First-principles data

| crystal | space group | case | functional | remark | result |
|---|---|---|---|---|---|
| In-Ga-Zn oxide (amorphous, 4:2:3 metal atomic ratio) | - | O atom (bonded to 3 In and 1 Zn; 3.41 Å from the defect) at an O vacancy (charge +2; the missing O was bonded to 2 In, 1 Ga and 1 Zn; nearest metals Zn at 2.0 Å, In at 2.3 Å, In at 2.4 Å, Ga at 2.5 Å and Ga at 2.7 Å) | r2SCAN meta-GGA | such values missed their lab check; a learned potential made the glass | electric quadrupole coupling constant C_Q of the O-17 nucleus 4.06 MHz; electric-field-gradient (EFG) asymmetry η 0.65 |
| pristine Cu(111) | - | one impact of a neutral 5 eV H atom, incident along the normal, aimed at a point 0.1 Å from the highest Cu atom, on a line that passes 0.10 Å from Cu at the top and 1.36 Å from Cu 2.1 Å below the top, slab at 0 K | r²SCAN molecular dynamics | the total energy wasn't well conserved; one trajectory, not a mean; leaves out the loss to the electrons, which may be larger | end-of-run kinetic energy of the non-escaping atoms at t = 75 fs 0.12 eV; increase in potential energy at the end of the 75 fs run 0.18 eV; energy extracted by the damping forces emulating the rest of the solid over the whole 75 fs run 0.00 eV |
| 4H-SiC(0001), with one OH on each top Si atom | - | HfCl4 adsorbed, 0.98 nm² cell | transition-state theory on HSE06-D3(BJ)//r²SCAN+rVV10 | not checked against measurements; on the hexagonally stacked one of this polytype's two terraces | Arrhenius activation energy of molecular desorption at 250 °C 1.22 eV; log10 of the rate coefficient for molecular desorption in s⁻¹ at 150 °C 3.5; log10 of the rate coefficient for molecular desorption in s⁻¹ at 250 °C 6.3; log10 of the rate coefficient for molecular desorption in s⁻¹ at 350 °C 8.2; log10 of the rate coefficient for molecular desorption in s⁻¹ at 450 °C 9.5 |
| amorphous SiO2 with 4.1 OH per nm² | - | band of the symmetric C-H stretch of CH3 bonded to N (2 modes per cell) at the reacting site before the step O-H* + O-SiMe2(NMe2)* → (O)2SiMe2* + HNMe2 (earlier: SiMe2(NMe2)2 binds at O-H and loses NMe2 as HNMe2), 1.5 nm² cell | DFT (PBEsol) | such values missed their lab check in r2SCAN+rVV10; one small patch, and a learned potential made the glass | intensity-weighted band center in the harmonic approximation 2908 cm⁻¹ |
| Si(100)-(2×1):Cl with one Cl on each dimer atom | - | etch step (*O)2(*SiCl)SiCl + HCl(g) → (*O)2SiCl2 + *SiHCl (HCl breaking the Si-Si dimer bond; O inserted in two of its back bonds), 1.18 nm² cell | ωB97M-V//r²SCAN+rVV10 with a CCSD(T) cluster correction | not checked against measurements | pre-reaction adsorption energy, negative for a bound state -0.13 eV; ΔE from the separated reactants to the product -0.86 eV |
| Si2N2O | Cmc21 | N on O's site next to a vacancy of O, charge -1, Cs symmetry, local vibrational mode: the 2nd highest of 2, in a phonon gap | HSE06 at r²SCAN's lattice | its lab check passed, but had no case like this; the structure may be metastable in r2SCAN; may lie within the host's longitudinal optical band | harmonic vibrational frequency 798 cm⁻¹ |
| reaction MoH2Cp2* + O* → MoH2(cyclo[CCHCHCHCH])(Cp)* + OH* on Mo(110) | - | - | rev-vdW-DF2 | this method puts whole depositions too far uphill | reaction energy for separately adsorbed reactants and products -1.26 eV |
| gas-phase dissociation GeMe3(tBu)⁺ → GeMe3 + tBu⁺ | - | - | ωB97M-V//ωB97X-D3(BJ) | not checked against measurements | E_diss at 0 K 1.72 eV |
| a single Zr adatom on bare TiN(100) | - | - | r²SCAN+rVV10 | the program warned about an electronic state | d(ad–N), shortest, most stable site 2.02 Å; had at the global-minimum site (zero at the clean surface's outermost atom) 2.00 Å; Bader charge at the most stable site 0.41 e; magnitude of the adatom's Hirshfeld magnetic moment (spin only) at the lowest-energy site 0.91 Bohr magnetons |
| bare W(110) | - | C atom (bonded to 2 C and N, and to W of the surface) of intact adsorbed aniline, coverage 0.88 per nm² | r²SCAN on r²SCAN+rVV10 geometries | - | ground-state q_Bader(C) 0.07 e; Bader charge on C in the core-hole state, including the charge of the hole -0.88 e; core-hole-induced increase in the adsorbate's Bader electron count (overestimates CT) 0.87 |
| adsorbed Ru(c-C(CHCH3)CHCHCHCHCH)(CH2CHCHCH2) on Ru(0001) | - | - | rev-vdW-DF2 | - | shortest adsorbate-surface Ru-Ru bond length 2.33 Å; shortest adsorbate-to-substrate C–Ru bond distance 2.15 Å; longest Ru–C bond in the adsorbed species 2.23 Å; maximum C-C bond length within the adsorbate 1.53 Å |
| the gas-phase dissociative ionization e⁻ + Si(CF3)Cl2 → SiCl2⁺ + CF3 + 2 e⁻ | - | - | PBE0-D3(BJ)//ωB97X-D3(BJ) | not checked against measurements | thermodynamic energy threshold E_thr at 0 K 11.20 eV |
| wurtzite AlN alloyed with Er at 41.7% of the cation sites | - | stress-free, one quasi-random Al28Er20N48 cell | r2SCAN meta-GGA | the same calculation in r2SCAN+rVV10 missed its lab check | high-frequency dielectric constant perpendicular to the c axis 5.27; ion-clamped dielectric constant parallel to c 5.40 |
| Ti2AlN | P63/mmc | Ru migration by the vacancy mechanism, on Al's site, paired with a vacancy of Al | HSE06 on r²SCAN geometries | not checked against measurements; a hybrid on so coarse a k-mesh is unreliable in a metal; activation energies built on it missed their lab check | activation energy for migration within the (001) plane 0.99 eV; highest saddle-point energy for solute jumps, relative to the most stable solute–vacancy pair 0.99 eV |
| gas-phase reaction ZnH(OiPr) → ZnH + OiPr | - | - | a collision-limit estimate on PBE0-D3(BJ) | not checked against measurements | log10(k∞,max/s⁻¹) at 200 °C -20.8; log10(k∞,max/s⁻¹) at 300 °C -14.0; log10(k∞,max/s⁻¹) at 400 °C -9.3 |
| CHC on Ir(111) | - | 1.03 nm² cell | rev-vdW-DF2 | the surface itself rearranges | average formation energy per adsorbate with respect to CH4 and H2 gases, 4.8 adsorbates/nm² 2.75 eV; average formation energy per adsorbate with respect to CH4 and H2 gases, 5.8 adsorbates/nm² 2.85 eV; average formation energy per adsorbate with respect to CH4 and H2 gases, 6.8 adsorbates/nm² 3.04 eV; average formation energy per adsorbate with respect to CH4 and H2 gases, 8.7 adsorbates/nm² 3.34 eV |
| cuprite Cu2O | - | O vacancy neighboring an interstitial H atom, charge -1, atom: O with 4 Cu at 1.82 to 1.89 Å, 2.5 Å from the defect | r2SCAN meta-GGA | - | O Bader charge q (ground state) -1.10 e; Δq_Bader(O) relative to the pristine bulk 0.00 e |
| CH2CHCHC* on Al/Ir-terminated IrAl(110) | - | - | r²SCAN+rVV10//rev-vdW-DF2 | the same calculation in rev-vdW-DF2 missed its lab check | formation energy (reference species: CH4(g), H2(g)) 4.55 eV |
| gaseous PbI3⁻ | - | singlet, anion of: lead triiodide | ωB97X-D3(BJ) | - | harmonic frequency ω_1 (of 6 modes, lowest first) 42 cm⁻¹; harmonic frequency ω_2 (of 6 modes, lowest first) 43 cm⁻¹; harmonic frequency ω_3 (of 6 modes, lowest first) 53 cm⁻¹; harmonic frequency ω_4 (of 6 modes, lowest first) 150 cm⁻¹; harmonic frequency ω_5 (of 6 modes, lowest first) 151 cm⁻¹; harmonic frequency ω_6 (of 6 modes, lowest first) 160 cm⁻¹ |
| the aqueous conversion of [Ca(C2H4NO2)(H2O)5]⁺ (pentagonal bipyramidal, singlet, ligand bound by 2 carboxyl O) to [Ca(C2H4NO2)(H2O)5]⁺ (pentagonal bipyramidal, singlet, ligand bound by 1 amine N and 1 carboxyl O) | - | ligand, in any protonation state: glycinate | ωB97M-V/SMD//B3LYP-D4 with no outer waters | not checked against measurements | ΔG°(25 °C) 0.1 kJ/mol |
| gas-phase dissociative electron attachment e⁻ + Si(vinyl)F3 → Si(vinyl)F2⁻ + F | - | - | r²SCAN-D4//ωB97X-D3(BJ) | not checked against measurements | thermodynamic energy threshold E_thr at 0 K 5.30 eV |
| HF adsorbed on bare amorphous HfO2 | - | coverage 0.84 per nm², reacted: split into F (on Hf) and H (on O), 1 F-H bond opened | RPBE-D3//r²SCAN+rVV10 | not checked against measurements; one small patch, and a learned potential made the glass; other products may be lower | adsorption energy with surface reaction, referenced to the gas-phase molecule (exothermic negative) -2.31 eV |
| a 5-layer stack of MoS2 in AbA BcB AbA BcB AbA stacking | - | sites lettered from the bottom, anions in capitals | DFT-LDA | not checked against measurements | a (constrained to the monolayer lattice constant aML) 3.120 Å; Δφ (electrostatic potential in vacuum, above minus below) 0.0 mV; P_2D (out of plane, positive upward) 0.000 pC/m |
| a free-standing (111) film of 5 cation layers cut from polar orthorhombic (Pca21) Hf0.5Zr0.5O2 | - | polar axis c, Hf and Zr in alternate planes, with 1 NH3 taken up on each face per 45 Å² cell | r²SCAN+rVV10 | not checked against measurements | ⟨M–O⟩ bond length of 4-coordinated O at the negative polar (P⁻) termination 2.20 Å; ⟨q_Bader⟩ of O bound to 4 cations at the P− face -1.34 e |
| gas-phase ligand exchange SiHCl3 + Al(N(CH3)2)3 → SiCl3N(CH3)2 + AlH(N(CH3)2)2 | - | - | PW6B95-D3(BJ)//ωB97X-D3(BJ) | not checked against measurements | enthalpy change of the reaction at 298 K 1.8 kJ/mol |
| gas-phase dissociation Ir(allyl)(CO)⁺ → Ir(CO)⁺ + allyl | - | - | ωB97M-V//ωB97X-D3(BJ) | not checked against measurements; unsure, as CCSD(T) disagrees | E_diss at 0 K 4.01 eV |
| Al7BN8 | Cm | Mo on Al's site, an ordered alloy, on the 4b site with 4 N neighbours at a mean 1.90 Å | DD-RSH-CAM | less sure for a partly filled d or f shell | (2+/3+) defect level above the top of the valence band 1.98 eV; (2+/3+) defect level below the bottom of the conduction band 3.93 eV; (+/2+) defect level above the top of the valence band 2.62 eV; (+/2+) defect level below the bottom of the conduction band 3.29 eV; (0/+) defect level above the top of the valence band 3.88 eV; (0/+) defect level below the bottom of the conduction band 2.03 eV |
| gas-phase EI fragmentation pathway W(C6H6)(CO)2 + e⁻ → [W(C6H6)(CO)]⁺ + CO + 2e⁻ | - | - | B2GP-PLYP-D3(BJ)//ωB97X-D3(BJ) | not checked against measurements | thermodynamic energy threshold E_thr at 0 K 9.17 eV |
| monoclinic ZrO2 | P21/c | Ge on Zr's site next to a vacancy of O, charge 0, on the O site with 3 Zr at 2.05 to 2.16 Å, atom: Ge with 3 O at 1.90 to 2.03 Å, part of the defect | r²SCAN ΔSCF | such values missed their lab check | Ge 2p BE shift referenced to the germanium-on-zirconium defect with charge 0 -1.18 eV; Ge 2p initial-state CLS vs. Ge_Zr (q = 0) -1.08 eV; Ge 2p XPS shift due to final-state effects (referenced to germanium substituting for zirconium in the 0 charge state) -0.10 eV |
| Cr at the coincidence interface of Cu(111) with β-Si3N4(0001) | - | one solute atom per 0.50 nm², matched at 9:1 surface cells, rotated by 0°, Si3N4 strained by -0.3% and -0.3% | r2SCAN meta-GGA | this method missed its lab check; an idealized interface, with no sites tried inside the Si3N4; the conductor would break within itself first; the fracture surfaces are metastable; includes a transfer of charge that parted faces wouldn't have | Δ(2γ_int) per solute atom in the Rice-Wang model, solute on the Si3N4 fracture surface (negative = embrittling) -0.39 eV; change in work of separation per unit area, solute on the Si3N4 fracture surface -0.13 J/m^2 |
| single copper adatom on Ta(110) whose surface layer is a quarter Ga | - | - | transition-state theory on PBEsol with r²SCAN+rVV10's prefactor | not checked against measurements; the added element's arrangement is assumed | jump rate per path along the easiest diffusion direction at 25 °C 6400 s⁻¹; jump rate per path along the easiest diffusion direction at 100 °C 360000 s⁻¹; jump rate per path along the easiest diffusion direction at 250 °C 3.6e+07 s⁻¹; jump rate per path along the easiest diffusion direction at 400 °C 4.7e+08 s⁻¹ |
| gaseous ScCl2(OEt) | - | name: dichloro(ethoxo)scandium | ωB97M-V without VV10//ωB97X-D3(BJ) | not checked against measurements | mean static electronic polarizability ⟨α⟩ 13.7 Å³ |